Simulation summary

We ran r²SCAN+rVV10 on Be5Sb2SiTe4 (P-4m2) and found that its mass density is 4.96 g/cm^3, its energy above the convex hull of competing phases is 23 meV atom⁻¹ and its E_coh is 3.61 eV atom⁻¹. When monoclinic LiBaMgGaGeN4 (#10) is calculated with r²SCAN, the modulus of elasticity in shear is 70 GPa and the modulus of elasticity is 173 GPa. We ran r²SCAN+rVV10 on Ba3P (P-31m) and found that its energy barrier for interlayer sliding is 1.16 meV/Å² and its interlayer slip barrier (harder-to-shear interface if there are two) is 1.16 meV/Å². We ran r²SCAN on orthorhombic CdBe3Se4 (cadmium beryllium selenide) (#31) and found that its r2SCAN electronic dielectric constant is 5.87. When orthorhombic Ni2MnO4 (nickel manganese oxide) (#65) is calculated with r²SCAN+U, the calculated direct gap E_g^dir is 2.29 eV. We ran r²SCAN on tetragonal Tl2Pd5Se6 (thallium palladium selenide) (#136) (temperature: 300) (remark: without scattering by electrons; metallic, and in good metals electrons carry most of the heat; the lattice part leaves out scattering by electrons, so may be too high) and found that its largest principal value of the r2SCAN BTE lattice thermal conductivity tensor at 300 K is 1.13 W m⁻¹ K⁻¹, its κ_L (avg., isotopically pure, 300 K, r2SCAN-BTE) is 1.13 W m⁻¹ K⁻¹, its κ_ph,a (300 K, r2SCAN BTE) is 1.13 W m⁻¹ K⁻¹, its r2SCAN lattice thermal conductivity κ_L in the b direction at 300 K from the phonon Boltzmann equation is 1.13 W m⁻¹ K⁻¹ and its r2SCAN BTE lattice thermal conductivity along c at 300 K is 1.10 W m⁻¹ K⁻¹. When BaAg2GeS4 (I222) is calculated with r²SCAN, the K_0 is 42 GPa. When tetragonal Sr-Cu-Al compound SrCuAl3 (#107) is calculated with r²SCAN with the coupling to phonons, the γ (r2SCAN) is 5.34 mJ/(mol K²). We ran r²SCAN on rhombohedral CsTa(BO3)2 (#166) and found that its calculated bandgap energy is 3.4 eV. We ran r²SCAN with the coupling to phonons on rhombohedral Nb2B2C (#166) and found that its γ (r2SCAN) is 10.49 mJ/(mol K²). When Ni2O3 (R-3) (gap: HSE06, wavelength: 589, thickness: 500) is calculated with r²SCAN+U with independent particles and HSE06's gap, the variation of the optical absorption onset with polarisation is 0.00 eV, the α(589 nm) is 42.72 per μm, the theoretical maximum solar cell efficiency for a film 500 nm thick is 24.4 % and the independent-particle electronic dielectric constant is 11.80. When monoclinic LiZnGaO3 (lithium zinc gallium oxide) (#4) is calculated with HSE06, the formation enthalpy is -1.9 eV atom⁻¹. We ran HSE06 with spin-orbit coupling where it matters, averaged at 300 K, over all directions on rhombohedral perovskite CsGeCl3 (carriers: holes) and found that its HSE06 mean hole effective mass m_h* is 0.25 m₀. When a (0001)-oriented surface of rhombohedral LiMgScTeSe2 (#160) is calculated with r²SCAN (remark: may be polar), the surface energy γ is 1.0 J/m2. We ran PBEsol on rhombohedral ZrTaC2 (zirconium tantalum carbide) (#166) (wavelength: 633, thickness: 10) and found that its colour coordinate b* is -13, its CIELAB chroma is 13, its flat-surface absorptance averaged over the solar spectrum is 47 %, its T_vis (daylight, 10 nm thick film) is 52 %, its width of the spectral range with hyperbolic behavior is 0.00 eV and its polarization-dependent reflectance difference (633 nm) is 2 points. When trigonal HfTa10Nb3C7 (hafnium tantalum niobium carbide) (#143) is calculated with r²SCAN, the formation enthalpy is -0.7 eV atom⁻¹. When tetragonal Hf2GeSiTe2 (#115) is calculated with phonons alone in r²SCAN, at 300 K, the electron mean free path λ at 300 K (r2SCAN) is 17.2 nm. We ran Boltzmann equation in r²SCAN on tetragonal TaBO4 (#141) (temperature: 300, grain: 20) and found that its average κ_L at 300 K (BTE, r2SCAN) is 46.10 W m⁻¹ K⁻¹, its smallest eigenvalue of the κ_L tensor at 300 K (r2SCAN-BTE) is 43.16 W m⁻¹ K⁻¹, its r2SCAN Boltzmann-transport lattice thermal conductivity anisotropy (highest/lowest direction) at 300 K is 1.20, its r2SCAN BTE mode-averaged phonon linewidth normalized by frequency at 300 K is 0.65 %, its r2SCAN BTE coherent share of κ_lat at 300 K is 0.99 % and its direction-averaged κ_L (r2SCAN, 300 K, 20 nm grains) is 9 W m⁻¹ K⁻¹. When a (001)-oriented surface of monoclinic AgCu2Sc3Se6 (silver copper scandium selenide) (#10) is calculated with r²SCAN, the surface energy γ is 0.2 J/m2. We ran r²SCAN on ScHf2VMo2C6 (R-3m) (remark: the magnetic order is undecided) and found that its highest magnetic moment on any atom is 0.54 μB, its magnetization is 0.07 T, its absolute DOS spin polarization at E_F is 17 % and its energy by which FM order is favored over the best competing order is 0.0 meV per magnetic atom. When rutile NiO2 is calculated with r²SCAN, the calculated bandgap energy is 0.0 eV. When hexagonal RbMgH3 (rubidium magnesium hydride) (#194) is calculated with r²SCAN, the mass density is 2.26 g/cm^3, the energy above the convex hull of competing phases is 29 meV atom⁻¹ and the E_coh is 2.20 eV atom⁻¹. We ran G₀W₀@r²SCAN on Ga2GeSe (I-42d) and found that its G₀W₀ conduction-band complexity factor is 0.9, its minimum eigenvalue of the G0W0 electron effective mass tensor is 0.07 m₀, its m_e* (G0W0, heaviest direction) is 0.07 m₀, its assured G₀W₀ conduction-band complexity factor is 0.9 and its assured G0W0 electron DOS effective mass is 0.06 m₀. We ran PBEsol on tetragonal V5NiSi2 (vanadium nickel silicide) (#115) and found that its modulus of elasticity in shear is 85 GPa and its modulus of elasticity is 225 GPa. When CaMg2P2 (Pnma) is calculated with r²SCAN, the mass density is 2.25 g/cm^3, the energy above the convex hull of competing phases is 152 meV atom⁻¹ and the E_coh is 3.46 eV atom⁻¹. We ran r²SCAN on TaWB2 (Pmc21) and found that its modulus of elasticity in shear is 202 GPa and its modulus of elasticity is 502 GPa. When orthorhombic BeCoSbS2 (#29) is calculated with r²SCAN+rVV10, the average volume per atom is 16 Å^3/atom. We ran r²SCAN+rVV10 on K3AgAl4O8 (P21) and found that its κ_ph,a (300 K, r2SCAN BTE) is 1.37 W m⁻¹ K⁻¹, its r2SCAN lattice thermal conductivity κ_L in the b direction at 300 K from the phonon Boltzmann equation is 1.52 W m⁻¹ K⁻¹, its r2SCAN BTE lattice thermal conductivity along c at 300 K is 1.38 W m⁻¹ K⁻¹, its κ-weighted median phonon MFP (r2SCAN, BTE, 300 K) is 1.0 nm, its κ_L (avg., isotopically pure, 300 K, r2SCAN-BTE) is 1.42 W m⁻¹ K⁻¹ and its four-phonon scattering fraction for heat-carrying modes at 300 K from the Boltzmann transport equation with r2SCAN is 18.4 %. We ran r²SCAN on a (10-12)-oriented surface of trigonal KInW2O8 (potassium indium tungsten oxide) (#164) and found that its surface energy γ is 0.3 J/m2. We ran r²SCAN on a (10-10)-oriented surface of trigonal WB3 (tungsten boride) (#164) and found that its workfunction is 5.0 eV. When TlScZr2Se6 (R-3) is calculated with r²SCAN+rVV10, the modulus of elasticity in shear is 16 GPa and the modulus of elasticity is 41 GPa. When a (001)-oriented surface of tetragonal CsBa2Bi2O7 (cesium barium bismuth oxide) (#139) is calculated with PBEsol, the surface energy γ is 0.3 J/m2.